{"compound": "one cadmium atom on free-standing monolayer 1H-MoSe2 with a vacancy of one molybdenum and three of its selenium neighbours (cut from the upper face)", "system": "where it lands from above", "method": "r2SCAN+rVV10", "Bader partial charge of cadmium [e]": 0.42, "Hirshfeld moment on Cd [Bohr magnetons]": 0.00, "total spin magnetic moment [Bohr magnetons]": 0.0, "minimum Cd–Se separation [Å]": 2.58, "minimum Cd–Mo separation [Å]": 2.90}
{"compound": "surface reaction HCOOH* → HCOO* + H* over Ru(0001) in the presence of 2.5 adsorbed acac groups per nm²", "system": "1.59 nm² cell, acac: acetylacetonate", "method": "optB88-vdW//rev-vdW-DF2", "remark": "the same calculation in rev-vdW-DF2 missed its lab check on clean surfaces' barriers; the clean surface's cell may differ in width", "transition-state energy relative to that on the clean surface, both referenced to the gas phase [eV]": 0.08}
{"compound": "uncovered Ni(111) surface", "system": "reaction N2H4 → NH2* + NH2* (dissociative adsorption), 0.83 nm² cell", "method": "RPBE//r2SCAN+rVV10", "remark": "not checked against measurements", "precursor-state adsorption energy before reaction (negative = bound) [eV]": -0.34, "reaction energy ΔE, separated reactants → product [eV]": -1.66}
{"compound": "GaAlAs2 (space group P-4m2) in which Mg replaces 3.12% of the Al atoms (3.4×10²⁰ cm⁻³)", "system": "ordered alloy, periodic array of neutral dopants, at the undoped r2SCAN lattice, no spin-orbit coupling", "method": "LAK on r2SCAN geometries", "remark": "not checked against measurements", "ΔE_VBM (doped minus undoped, host cores aligned) [eV]": 0.053, "remaining spectral weight at the top of the valence band [%]": 94, "projection of the VBM state onto Mg [%]": 0.5, "energy shift of the bottom of the conduction band on doping, with the cores of the host atoms lined up [eV]": 0.020, "unfolded spectral weight of the conduction band minimum [%]": 99, "Mg share of the CB edge [%]": 0.0}
{"compound": "the reaction CH3CH(CH3)OH* → CH3C(CH3)OH* + H* on Mo(110) precovered with 2.3 acac per nm²", "system": "1.75 nm² cell, acac: acetylacetonate", "method": "r2SCAN+rVV10//rev-vdW-DF2", "remark": "the same calculation in rev-vdW-DF2 missed its lab check on clean surfaces' barriers; the layer has a lower arrangement that the search missed; the barrier may be too high, as the path starts above the reactants' lowest state", "activation energy (Ea) relative to the adsorbed reactant state [eV]": 1.16, "TS energy vs. gas-phase reactant [eV]": 0.32}
{"compound": "reaction Si3H8* → SiH3SiHSiH3* + H* on Si-terminated PtSi(011) (axes b < a < c) precovered with 4.4 PF3 per nm²", "system": "1.58 nm² cell", "method": "RPBE//rev-vdW-DF2", "remark": "the layer has a lower arrangement that the search missed; the search may have missed a lower arrangement of the layer", "TS energy vs. gas-phase reactant [eV]": 1.36, "transition-state energy relative to that on the clean surface, both referenced to the gas phase [eV]": 0.88}
{"compound": "baddeleyite-type HfO2", "system": "silicon dopant on a hafnium site neighboring a tin dopant on a hafnium site, charge +1, spin 1/2, about C1 symmetry", "method": "HSE06", "sum of Hf atomic spin populations [electrons]": -0.02, "sum of O atomic spin populations [electrons]": 1.03, "sum of Si atomic spin populations [electrons]": -0.01, "sum of Sn atomic spin populations [electrons]": 0.00}
{"compound": "hydroxylated α-Al2O3(0001) surface with 15.3 bridging OH groups per nm²", "system": "band of the bend of OH bonded to Mo (one mode per cell) at the reacting site after the step O-MoCl4* + H2O → O-MoCl3(OH)* + HCl (earlier: MoCl5 binds at O-H and loses Cl as HCl), 1.4 nm² cell", "method": "rev-vdW-DF2", "remark": "not checked against measurements; the product may have lower forms", "IIR per cell (E ⊥ surface) [km/mol]": 36}
{"compound": "Hf0.25Zr0.75O2 + 3.12 at.% Ge (cation basis), orthorhombic Pbca, antipolar", "system": "stress-free, one quasi-random Zr24Hf7GeO64 cell", "method": "r²SCAN", "remark": "not checked against measurements", "relative energy with respect to the ferroelectric Pca2_1 phase [meV per formula unit]": 5.3}
{"compound": "GaSb", "system": "sodium dopant on a gallium site, charge -2, Na relaxed off the site, like an interstitial beside a vacancy, no free-carrier scattering, 1e20 defects/cm³", "method": "r2SCAN + T-matrix and Boltzmann transport", "remark": "this method missed its lab check on dopants that give free carriers; the defect's scattering is probably a little low", "κ_lat(200 K) [W/(m K)]": 15.1, "κ_lat(400 K) [W/(m K)]": 9.57, "κ_lat(600 K) [W/(m K)]": 7.19}
{"compound": "tetragonal BaTiO3(001) thin film (space group P4mm) with aluminum (001) top and bottom electrodes shorted together", "system": "16 cation planes thick, ending in TiO2 below and BaO above, fcc Al strained to fit the film, started as one domain, polarized away from the top interface, planes counted from the interface that the polarization points away from", "method": "r2SCAN+rVV10", "remark": "not checked against measurements; an electrode reconstructed", "polar cation–anion off-centring along the film normal in cation layer 7 [Å]": 0.12, "polar cation–anion off-centring along the film normal in cation layer 8 [Å]": 0.13, "polar cation–anion off-centring along the film normal in cation layer 9 [Å]": 0.10, "polar cation–anion off-centring along the film normal in cation layer 10 [Å]": 0.11, "polar cation–anion off-centring along the film normal in cation layer 11 [Å]": 0.07, "polar cation–anion off-centring along the film normal in cation layer 12 [Å]": 0.06}
{"compound": "product-side complex on the gas-phase silylation pathway from HfF4 + Si2Cl6 to Hf(SiCl3)F3 + SiCl3F", "system": "singlet", "method": "PBE0-D3(BJ)//ωB97X-D3(BJ)", "remark": "not checked against measurements", "enthalpy at 298 K with respect to the infinitely separated reactants [kJ/mol]": 47.4}